According to DFT (PBEsol), the (100) surface of Nb3B2 (space group P4/mbm) (slab thickness = 12.3 Å) has a surface energy of 3.50 J/m2.

At the DFT (PBE) level, the (001) surface of C54 TiSi2 (slab thickness = 6.4 Å) (remark: doubtful: it includes the strain energy of another functional's geometry) shows a surface energy of 1.89 J/m2.

According to PET-MAD-S 1.6 (machine-learned potential), the (100) surface of W2NbSi6 (space group C2/m) (slab thickness = 12.0 Å) has a surface energy of 2.09 J/m2.

At the DFT (PBEsol) level, the (101) surface of TlNi2S2 (space group I4/mmm) (slab thickness = 10.7 Å) shows a surface energy of 0.50 J/m2.

According to MEAM (force field), the (100) surface of Ni3CoFe2 (space group C2) (slab thickness = 8.1 Å) has a surface energy of 1.89 J/m2.

According to CHGNet 0.3.0 (machine-learned potential), the (110) surface of TaTiAl8 (space group P2/m) (5.1 Å film) has a surface energy of 0.93 J/m2.

According to PBEsol+D3(BJ), the (0001) surface of Si3As3N (space group P63/m) (slab thickness = 3.8 Å) (remark: doubtful: it includes the strain energy of another functional's geometry) has a surface energy of 0.38 J/m2.

At the r2SCAN meta-GGA level, the (100) surface of TaAlO4 (space group C2/m) (slab thickness = 5.8 Å) shows a surface energy of 0.78 J/m2.

According to DFT (PBE), the (010) surface of FeTeS (space group Pmn21) (slab thickness = 9.7 Å) (remark: doubtful) has a surface energy of 1.09 J/m2.

At the PET-OMat-S (machine-learned potential) level, the (111) surface of CdPt3 (space group Pm-3m) (slab thickness = 6.9 Å) shows a surface energy of 1.20 J/m2.

According to DFT (PBEsol), the (100) surface of ordered Hf0.5Ti0.5GeSi (space group C2) (slab thickness = 4.4 Å) (remark: doubtful: it includes the strain energy of another functional's geometry) has a surface energy of 1.52 J/m2.

At the DFT (PBE) level, the (100) surface of PdCoGeSi (space group P21) (slab thickness = 9.4 Å) (remark: doubtful: it includes the strain energy of another functional's geometry) shows a surface energy of 0.85 J/m2.

According to MACE-MPA-0 (machine-learned potential), the (100) surface of Mg3H2Cl4 (space group I4/mmm) (slab thickness = 3.6 Å) has a surface energy of 0.30 J/m2.

At the AM05 level, the (010) surface of MoVH (space group Cm) (slab thickness = 7.9 Å) shows a surface energy of 3.04 J/m2.

At the DFT (PBEsol) level, the (100) surface of Cu2Sb-type AlMnGe (slab thickness = 3.8 Å) shows a surface energy of 1.65 J/m2.

At the DFT (PBE) level, the (11-20) surface of NbHfN2 (space group P-6m2) (slab thickness = 7.6 Å) shows a surface energy of 2.35 J/m2.

According to DFT (PBEsol), the (11-20) surface of ScTaC2 (space group R-3m) (4.8 Å film) has a surface energy of 3.64 J/m2.

At the optB86b-vdW level, the (010) surface of MoTi3N2 (space group Imm2) (slab thickness = 8.3 Å) (remark: doubtful: it includes the strain energy of another functional's geometry) shows a surface energy of 2.21 J/m2.

According to PBEsol+D3, the (10-10) surface of wurtzite HgTe (slab thickness = 16.0 Å) has a surface energy of 0.35 J/m2.

According to PET-MAD-S 1.6 (machine-learned potential), the (100) surface of RuWO4 (space group Cmmm) (slab thickness = 10.1 Å) has a surface energy of 1.74 J/m2.

According to PBE+D3, the (11-20) surface of ZnGeN2 (space group R3m) (8.0 Å film) (remark: doubtful: it includes the strain energy of another functional's geometry) has a surface energy of 1.62 J/m2.

According to DFT (PBE), the (001) surface of PdSb2 (space group Pa-3) (12.9 Å film) (remark: doubtful: it includes the strain energy of another functional's geometry) has a surface energy of 0.59 J/m2.

According to vdW-DF, the (100) surface of IrCoSi2 (space group P21) (4.6 Å film) (remark: doubtful: it includes the strain energy of another functional's geometry) has a surface energy of 1.43 J/m2.

At the PET-OMat-S (machine-learned potential) level, the (110) surface of rock-salt PbTe (space group Fm-3m) (9.1 Å film) shows a surface energy of 0.19 J/m2.

At the DFT-LDA level, the (001) surface of In2O3 (space group C2/c) (slab thickness = 10.6 Å) (remark: doubtful: it includes the strain energy of another functional's geometry) shows a surface energy of 0.97 J/m2.

At the PET-MAD-S 1.6+D3(BJ) (machine-learned potential) level, the (010) surface of AlGaSe3 (space group Cm) (slab thickness = 7.6 Å) shows a surface energy of 0.43 J/m2.

At the PBEsol+D3 level, the (110) surface of CsCl-type RbCl (slab thickness = 11.0 Å) shows a surface energy of 0.39 J/m2.

At the DFT (PBEsol) level, the (11-20) surface of MgGeO3 ilmenite (slab thickness = 5.0 Å) shows a surface energy of 1.35 J/m2.

At the DFT (PBEsol) level, the (001) surface of NiH (space group Fm-3m) (11.0 Å film) shows a surface energy of 1.57 J/m2.

According to SevenNet-l3i5 (machine-learned potential), the (100) surface of NiCoFe2 (space group I4/mmm) (slab thickness = 3.6 Å) has a surface energy of 1.71 J/m2.

At the SevenNet-0 (machine-learned potential) level, the (010) surface of SnAu3Li2 (space group C2/m) (slab thickness = 4.2 Å) shows a surface energy of 0.51 J/m2.

At the DFT (PBEsol) level, the (10-10) surface of SiC (space group P63/mmc) (slab thickness = 9.9 Å) shows a surface energy of 3.31 J/m2. When SiC (hexagonal, P63mc) is measured, the mean surface energy is 3 J/m².